Simulation summary

Ga diffusion along the Σ9 (221)[1-10] symmetric tilt grain boundary in fcc Au was studied in DFT (r2SCAN) (remark: this method missed its lab check), where its Ga–V pair migration energy along [1-10] (Au sites) equals 0.25 eV, its Ga–V pair migration energy along [11-4] (Au sites) equals 0.42 eV, its Em of the Ga interstitial/interstitialcy along [1-10] equals 0.37 eV and its Em of the Ga interstitial/interstitialcy along [11-4] equals 0.92 eV.
Within scalar-relativistic MP2, an isolated neutral B–Tl atom pair (head-on approach along the lowest potential curve found, at the stated c.m. energy) (remark: not checked against measurements; lacks spin-orbit coupling, which matters here) is found to have a distance of closest approach r0 at E = 1 eV of 1.682 Å, a distance of closest approach r0 at E = 3 eV of 1.569 Å, a distance of closest approach r0 at E = 10 eV of 1.373 Å, a distance of closest approach r0 at E = 30 eV of 1.131 Å and a distance of closest approach r0 at E = 100 eV of 0.866 Å.
Within hybrid DFT (HSE06), Ga on Bi's site in rhombohedral Bi2Te3 [R-3m] (remark: a charge may not be stable; spin-orbit coupling matters here, and is left out; this method missed its lab check) is found to have an ε(0/2-) − Ev of 0.68 eV and an Ec − ε(0/2-) of 0.16 eV.
An inhibitor layer of bis(dimethylamino)dimethylsilane (bound by SiMe2(NMe2)2 + 2 H* → SiC4H13N* + C2H7N) on amorphous WO3 with an OH density of 4.1 nm⁻², as a model of native W oxide (surface cell area 1.46 nm², 0.7 molecules nm⁻²) was studied in r2SCAN+rVV10 (remark: one patch of a glass that a learned potential made; the first product reacted further), where its mean d(Si-O) of the bonds to the surface equals 1.61 Å, its mean Bader charge of the largest adsorbed fragment of a molecule equals 1.77 e and its change in the cell's dipole moment from the uninhibited surface (positive if its positive end points outward) equals 1.03 e Å.
Within HSE06-D3(BJ)//r2SCAN+rVV10, the reaction N-H* + SiH(NMe2)3 → N-Si(NMe2)3* + H2 (first ligand exchange) on β-Si3N4(0001) terminated with 6.0 NH2 and 6.0 NH groups per nm² (surface supercell of 1.50 nm²) (remark: not checked against measurements; includes a rearrangement after desorption) is found to have a product desorption energy of -0.53 eV.
The reaction C5H7O2* + H* → Hacac at a full inhibitor layer of acetylacetone (enol) (bound by Hacac + OH* → C5H7O2* + H2O; 2.0 per nm²) on a-TiO2 (4.1 OH/nm²) (supercell area of 1.46 nm²) was studied in transition-state theory on HSE06-D3(BJ)//r2SCAN+rVV10 (remark: r2SCAN+rVV10 missed its lab check on layers' densities and losses; a higher saddle may lie on the way; one patch of a glass that a learned potential made), where its Arrhenius Ea,fwd at 250 °C equals 0.28 eV, its decadic logarithm of the rate constant for the forward step in s⁻¹ at 250 °C equals 10.3 and its log10(k_−1/s⁻¹) for the reverse step at 250 °C equals 12.5.
Within hybrid DFT (HSE06), the point defect W_In in monoclinic InGaZnO4 [P2/m, #10] (ordered cation sublattice, most stable configuration taken separately for each charge state) (remark: not checked against measurements) is found to have a relaxation volume of the defect with charge +1, electron chemical potential at the VBM of -0.5 Å^3 and a relaxation volume for q = +1, EF at the CBM of 3.2 Å^3.
AlHI2* dissociation to AlHI* + I* at the (110) surface of molybdenum was studied in harmonic transition-state theory on r2SCAN+rVV10//rev-vdW-DF2 (remark: the same calculation in rev-vdW-DF2 missed its lab check on barriers), where its log10 of the reaction probability per incident gas molecule at 300 °C equals 0.0.
Sb on the Si site at the (114)[1-10] symmetric tilt grain boundary in C11b WSi2 (replacing Si at the most compressed boundary site, coverage of one solute atom per 0.82 nm²) was studied in DFT (r2SCAN) (remark: not checked against measurements), where its bulk-to-segregation-site energy difference for the solute, substitutional in bulk WSi2 as reference (negative = exothermic segregation) equals 0.26 eV.
a free-standing (011) slab of polar orthorhombic (Pca21) HfO2 with 8 cation layers (c as the polar axis, unpassivated, surface polarity assigned as cleaved) was studied in r2SCAN on r2SCAN+rVV10 geometries (remark: not checked against measurements), where its polymorph energy of the bulk from which the slab was cut, measured from the monoclinic (P21/c) bulk equals 61.7 meV per cation.
The point defect C_O in β-Ga2O3 (O site with CN = 3 (two neighbors are tetrahedral Ga), charge 0, C off-center after relaxation, defect density 1E20/cm3, direction-averaged) was studied in PBEsol (partly with r2SCAN force constants) + T-matrix and Boltzmann transport (remark: the same calculation in r2SCAN missed its lab check; probably a little high, from the phonon mesh), where its suppression of the phonon thermal conductivity at room temperature equals 11 % and its increase in inverse thermal conductivity at room temperature equals 7.6 m K/kW.
CH3C(C)CHCC* on O-precovered Ru(0001), 11.8 O nm⁻² (A = 1.02 nm²) was studied in r2SCAN+rVV10//rev-vdW-DF2 (remark: the same calculation in rev-vdW-DF2 missed its lab check on clean surfaces), where its reaction energy of formation from gaseous CH4 and gaseous H2 equals 8.42 eV and its adsorption energy penalty vs. the clean surface (positive = weaker binding) equals 2.34 eV.
Within DFT (r2SCAN), wz-AlN:Zn,Ta with 8.33% Zn and 4.17% Ta as percentages of all cation sites (zero external stress, single Al42Zn4Ta2N48 SQS cell, lowest-lying free (unconstrained) switching path found, 48-f.u. cell) (remark: not checked against measurements) is found to have a polarization switching barrier of 83.0 meV per formula unit.
One Ne atom in non-crystalline ZrO2 (at one supercell's bottleneck, ringed by 4 Zr and 4 O atoms and centred 0.75 Å from the nearest atom of the empty host, with a closest Ne–O contact of 2.28 Å) was studied in r2SCAN on r2SCAN+rVV10 geometries (remark: not checked against measurements; a learned potential made the glass; bonds of the glass change), where its Ea for permeation (highest transition state on the easiest route through the glass vs. the free gas) equals 2.95 eV and its migration energy Em (deepest site to the peak of the lowest-barrier path across the glass) equals 2.48 eV.
Within ωB97M(2)//PBE0-D3(BJ), the gas-phase reaction MoCl4(PMe3)2 + H2 → MoHCl3(PMe3)2 + HCl (remark: not checked against measurements) is found to have a molar enthalpy of reaction, Δ_rH_m, at 298 K of 87.2 kJ/mol.
Within PBE0-D3(BJ)//ωB97X-D3(BJ), the pre-reaction complex of the gas-phase ligand exchange InCl3 + SiH2Cl2 → InHCl2 + SiHCl3 (2S+1 = 1) (remark: not checked against measurements) is found to have a H − H(separated reactants) at 298 K of -33.7 kJ/mol.
An ordered monolayer of the silanetriol C10H7F17O3Si (O-H* + R-Si(OH)3 → O-Si(OH)2R* + H2O, R = 1H,1H,2H,2H-perfluorodecyl) on α-cristobalite SiO2(101) with 4.9 single silanols per nm² (2.45 molecules per nm², 1 per cell) was studied in optB88-vdW on rev-vdW-DF2 geometries (remark: not checked against measurements; the silanes aren't cross-linked), where its reaction energy per molecule relative to the uncoated surface and gas-phase molecules (negative = favorable) equals -1.87 eV.
Within rev-vdW-DF2 on r2SCAN+rVV10 geometries, one N2 molecule in amorphous Ta2O5 (remark: not checked against measurements; a learned potential made the glass) is found to have a dissolution energy at the most favourable site (referenced to the free gas, negative for binding, 5-cell median) of 0.24 eV.
the gas-phase reaction Si(OCH3)3(CH2CH2CH3) + cyclo[OSiH2OSiH2OSiH2] → Si(OCH3)2(CH2CH2CH3)(OSiH2OSiH2OSiH2OCH3) (second reactant: a molecular model of a siloxane ring of three Si; surface modeled: silica) was studied in ωB97X-D3(BJ), where its Si–O distance in the product (broken bond) equals 3.33 Å, its product Mayer bond order for the broken silicon–oxygen bond equals 0.00, its product Si-O bond length (bond formed by the reaction) equals 1.64 Å, its Hirshfeld charge on the less positive Si at the reaction site in the product equals 0.46 e and its Hirshfeld charge on the more positive Si at the reaction site in the product equals 0.53 e.
Within hybrid DFT (HSE06), orthorhombic Sr3Al2Si2 [Immm, #71] (crystal structure from r²SCAN, cell edges a, b, c in order of increasing length) is found to have a specific Sharvin conductance, (001) plane of 0.0460 ×10¹⁵ S/m², a specific Sharvin conductance, (100) plane of 0.233 ×10¹⁵ S/m², a specific Sharvin conductance, (010) plane of 0.185 ×10¹⁵ S/m², a specific Sharvin conductance, (110) plane of 0.225 ×10¹⁵ S/m², a specific Sharvin conductance, (101) plane of 0.228 ×10¹⁵ S/m² and a specific Sharvin conductance, (011) plane of 0.180 ×10¹⁵ S/m².
the gas-phase dissociative electron attachment e⁻ + AlCl2(OSiH3) → AlCl2⁻ + SiH3O was studied in r2SCAN-D4//ωB97X-D3(BJ) (remark: not checked against measurements), where its 0 K thermochemical threshold energy equals 3.33 eV.
Within LAK on r2SCAN geometries, an O atom (bonded to 2 In and 2 Zn; 2.79 Å from the defect) at an O vacancy holding one H (charge -1; as H on metal; the missing O was bonded to 2 Ga and 1 Zn; nearest metals Zn at 1.7 Å, Ga at 1.8 Å, Ga at 2.6 Å, Zn at 2.9 Å and In at 3.2 Å) in amorphous In-Ga-Zn oxide (In:Ga:Zn = 2:1:2) (remark: such values missed their lab check; a learned potential made the glass; it may ionize in a larger cell; metals trap two of the electrons, and in HSE06 such forms are almost never as stable as charge +1; includes a lasting rearrangement of the glass) is found to have a ¹⁷O quadrupole coupling C_Q (eQV_zz/h) of -1.75 MHz.
Within r2SCAN on HSE06 geometries, the point defect Ru_i in Si-I (charge -1, spin 1/2, about D2d symmetry, nucleus: Ru with 10 Si at 2.44 to 2.73 Å, part of the defect and with the most spin) (remark: transition-metal guests' couplings missed their lab check; the orbital term is left out, and may be large) is found to have a ¹⁰¹Ru isotropic hyperfine constant of 67.3 MHz and a dipolar hyperfine coupling T of ruthenium-101 (A∥ = a_iso + 2T) of 12.3 MHz.
Within rev-vdW-DF2, CH3CCH on the (0001) surface of cobalt (remark: this method missed its lab check on binding energies) is found to have a harmonic Gibbs free energy of adsorption at 10 Pa and 200 °C of -1.53 eV, a harmonic Gibbs free energy of adsorption at 10 Pa and 300 °C of -1.26 eV and a harmonic Gibbs free energy of adsorption at 10 Pa and 400 °C of -1.00 eV.
The reaction O-H* + Si2Cl6 → O-Si(SiCl3)Cl2* + HCl (first ligand exchange; SiCl3 = trichlorosilyl) on OH-terminated α-Al2O3(0001) with a bridging-OH coverage of 15.3 per nm² (surface supercell of 1.37 nm²) was studied in rev-vdW-DF2//r2SCAN+rVV10 (remark: not checked against measurements), where its reaction energy at the most stable site found, from separated reactants to separated products equals -0.88 eV.
pre-fluorinated wurtzite ZnO(10-10) (rearranged, F-bearing) that has lost 2.2 O/nm² and gained 2 F in place of each lost atom (cell area 1.34 nm²) was studied in r2SCAN+rVV10 (remark: a rebuilt layer, which a real surface needn't reach), where its highest occupied state of the slab's upper half relative to the vacuum level equals -7.76 eV and its lowest unoccupied eigenvalue of the upper half of the slab, aligned to the vacuum level equals -5.84 eV.
The reaction Si-H* + Hf(NMe2)4 → Si-NMe2* + HfH(NMe2)3 (Hf(NMe2)4 = tetrakis(dimethylamido)hafnium) on 2×1 reconstruction of the Si0.5Ge0.5 (100) surface terminated with one hydrogen per dimerized atom (supercell area of 1.22 nm²) was studied in optB88-vdW//r2SCAN+rVV10 (remark: not checked against measurements; one random arrangement of the alloy), where its energy of the separated products relative to the separated reactants equals 0.34 eV.
An O atom (bonded to 1 Ga and 2 Zn at 1.80 to 1.95 Å) in Ga-Zn-O in the amorphous phase (Ga:Zn at. ratio 1:1) (defect-free, melt-quenched sample 2) was studied in r2SCAN with semicore states (remark: such values missed their lab check; a learned potential made the glass), where its ¹⁷O quadrupole coupling C_Q (eQV_zz/h) equals 4.29 MHz.
The Cl_C–H_i complex in 4H-SiC (4H phase, q = 0, C lattice site with 4 C–Si distances of 1.88–1.90 Å) was studied in DFT (r2SCAN), where its Bader charge of one Si atom 3.8 Å from the defect center equals 1.96 e and its Bader charge of one C atom 4.8 Å from the defect center equals -2.75 e.
Within optB88-vdW//rev-vdW-DF2, the reaction Rh(EtCp)(chd)* → Rh(cyclo[C(CHCH3)CHCHCHCH])(chd)* + H* on Rh(111) (chd: 1,3-cyclohexadiene) (remark: this method puts whole depositions too far uphill) is found to have a ΔEr (each adsorbed species calculated separately) of -2.07 eV.
an isolated neutral P–Ru atom pair (most stable electronic state found within the spin-unrestricted approach) was studied in scalar-relativistic MP2 (remark: unlike r2SCAN's), where its net number of unpaired spins at a separation of 0.7 Å equals 1, its net number of unpaired spins at a separation of 0.9 Å equals 1 and its net number of unpaired spins at a separation of 2 Å equals 1.
outdiffusion of hydrogen at the Al3Ti(110) surface with Al termination (initial state: most stable subsurface site down to 2.15 Å, final state: most stable surface site, 1.4 H atoms nm⁻²) was studied in rev-vdW-DF2 (remark: not checked against measurements), where its overall activation energy (no ZPE) equals 0.25 eV, its ZPE correction to the activation energy equals 0 eV and its attempt frequency at 300 °C equals 7.6e+12 s⁻¹.